Hf2S (space group P6_3/mmc) / DFT-r2SCAN / volume: 19 Å³ per atom
hexagonal Ge2Sb2Te5 (space group P-3m1) / r²SCAN+rVV10 / volume: 30 Å³ per atom